Simulation summary

| compound | space group | system | theory | remark | result |
|---|---|---|---|---|---|
| Sr2HfNbO6 | P4/mmm | - | DFT-PBE | doubtful: it includes the strain energy of another functional's geometry | formation energy per atom -3.1 eV atom⁻¹ |
| CdZn₃S₂Se₂ | #35 | ε_biax = +2.4% in the (100) plane | Stillinger-Weber (force field) | - | mean atomic volume 23 Å3/atom |
| L21 AuAgZn₂ | - | - | DFT-PBEsol | - | DOS within ~0.2 eV of EF 0.235 states/eV per atom; average Fermi velocity 14.30 10⁵ m/s |
| Si2CGe | R3m | +1% biaxial strain in the (0001) plane | GFN1-xTB (tight binding) | - | DOS within ~0.2 eV of EF 0.099 states/eV per atom |
| ordered Sn₀.₂₅Si₀.₂₅Ge₀.₅ | #160 | +1.2% uniaxial deformation along [0001] | PET-MAD-S 1.6 (machine-learned potential) | - | strain energy 1.296 meV per atom; uniaxial stress (tension positive) 1.347 GPa |
| ordered Mg₀.₅Cd₀.₅S | #166 | - | PBE+SOC | doubtful | harmonic average of the effective mass of holes over crystal directions 0.976 m_0 |
| NbVN₂ | #156 | - | DFT-PBE | without LO-TO splitting | top zone-centre optical mode 621 cm-1 |
| ordered Ge₁.₅Si₁.₅N₄ | #5 | -3% strain along [001], no Poisson relaxation | PET-OMAD-S (machine-learned potential) | - | strain energy 9.501 meV per atom; uniaxial stress (tension positive) -9.851 GPa |